Calculated properties

With DFT (LDA), we obtain for a neutral Cd vacancy (site 4 of 4) in Cd6SSe5 (space group R3) (24-atom cell) a computed largest eigenvalue gap in the neighborhood of the Fermi level of 0.530 eV and a computed energy gap between occupied and unoccupied states of 0.000 eV.
Calculations on NbO4Ru (space group Cmmm) with PBEsol+U yield a magnetic moment of 0.0 μB/atom.
With DFT-PBEsol, we obtain for the (11-20) facet of Al3AsGa2P4 (space group R3m) (7.8 Å film) a ⟨d_NN⟩ of 2.344 Å, a film thickness measured between the outermost atomic centers of 6.595 Å and a minimum nearest-neighbour distance of 2.318 Å.
With vdW-DF-cx, we obtain for CoFe3Ni8 (space group Pmmm) a mean density of states in a window of roughly ±0.4 eV centred on E_F of 0.825 states/eV per atom, a degree of spin polarisation around E_F of -52.10 % and a maximum site-projected spin moment of 2.836 μ_B.
With DFT-PBE, we obtain for the (11-20) facet of C2HfZr (space group R-3m) (9.9 Å film) an E_vac − E_F of 3.4 eV.
With DFT-PBEsol, we obtain for BaIr2P2 (space group I4/mmm) a mean density of states in a window of roughly ±0.4 eV centred on E_F of 0.462 states/eV per atom.
With DFT-PBE, we obtain for the (0001) facet of Pd2Rh (space group P-3m1) (20.2 Å film) an E_vac − E_F of 5.1 eV.
Calculations on a neutral Te vacancy (3-fold site) in a sheet of Bi4Te3Se3 (20-atom cell) with DFT-r2SCAN (remark: doubtful) yield an EA of 4.5 eV.
With DFT (LDA), we obtain for a film with its surfaces parallel to the (010) planes of CaH4Sr (about 14 Å thick (on the ordered crystal's own axes)) an EA of 1.4 eV.
With DFT-PBE, we obtain for the (010) facet of TiSi (titanium monosilicide) (space group Cmmm) (16.4 Å film) a mean density of states in a window of roughly ±0.2 eV centred on E_F of 0.648 states/eV per atom.
With SevenNet-0 (machine-learned potential), we obtain for Al5PAs4 (space group I-4) an elastic modulus C44 of 45.54 GPa, a Hill-averaged Poisson ratio of 0.291, a Vickers hardness predicted by an empirical model of 5.529 GPa, a polycrystalline longitudinal sound velocity of 6.070 km s⁻¹, a transverse acoustic velocity v_T in polycrystalline form of 3.296 km s⁻¹ and a Debye temperature from elastic constants of 385.3 K.
Calculations on bismuth substituting for zirconium in tetragonal zirconium dioxide (1 in 8) with HSE06@PBE yield a computed largest eigenvalue gap in the neighborhood of the Fermi level of 3.698 eV, a computed energy gap between occupied and unoccupied states of 0.751 eV, a total magnetization of the cell of 0.999 μ_B and a maximum site-projected spin moment of 0.189 μ_B. In the lab, undoped ZrO2 (tetragonal, P42/nmc) shows a band gap of 5.8 eV.
Calculations on O6Sn2TiZr (space group R3m) with r²SCAN+rVV10 yield an elastic modulus C33 of 161.9 GPa, an elastic modulus C44 of 32.76 GPa, a frequency of the highest optical mode at Γ in the computed cell of 799.1 cm⁻¹, a Hill-averaged Poisson ratio of 0.341, a polycrystalline longitudinal sound velocity of 5.655 km s⁻¹ and a transverse acoustic velocity v_T in polycrystalline form of 2.781 km s⁻¹.
Calculations on a freestanding sheet of Al2SeTe with HSE06@PBE (remark: doubtful) yield an ionization potential (IP) of 5.7 eV.
With DFT-PBEsol, we obtain for Pb2SnSr (space group P4/mmm) (remark: doubtful) a mean density of states in a window of roughly ±0.4 eV centred on E_F of 0.495 states/eV per atom.
With DFT-PBEsol, we obtain for the (110) facet of B2 RhY (space group Pm-3m) (4.8 Å film) an E_vac − E_F of 3.4 eV.
With r²SCAN+SOC, we obtain for a neutral vacancy on the vanadium sublattice in B6Ta2V (space group R-3m) (36-atom cell, from the pure elements) (remark: doubtful: it includes the strain energy of another functional's geometry) a defect formation energy of 0.8 eV.
Calculations on the (010) facet of GeS2Sn (space group Cm) (7.7 Å film) with DFT-r2SCAN (remark: doubtful: it includes the strain energy of another functional's geometry) yield a surface energy γ of 0.0 J m⁻².
With DFT-r2SCAN, we obtain for the (111) facet of antifluorite diiridium phosphide (19.4 Å film) an E_vac − E_F of 5.0 eV.
With PW91, we obtain for the (111) facet of fluorite-type strontium fluoride (16.6 Å film) an EA of 0.7 eV.
With DFT-PBEsol, we obtain for the (10-10) facet of C14 Mg2Y (space group P63/mmc) (10.4 Å film) an E_vac − E_F of 3.4 eV.
With DFT-HSE06, we obtain for a freestanding sheet of HfS4Ti a computed largest eigenvalue gap in the neighborhood of the Fermi level of 1.284 eV and a computed energy gap between occupied and unoccupied states of 1.284 eV.
With revPBE, we obtain for the (100) facet of monoclinic AlGaO3 (space group C2/m) (20.9 Å film) (remark: doubtful: it includes the strain energy of another functional's geometry) a surface energy γ of 0.7 J m⁻².
Calculations on a freestanding sheet of BiGeSbTe4 (space group R3m) (1 layer) with r²SCAN+rVV10 (remark: doubtful) yield an EA of 4.7 eV.